Calculations on the (010) surface of SrCaZn4P4 (C2/m) (8.0 Å film) with r2SCAN meta-GGA yield a VBM depth below vacuum of 4.18 eV.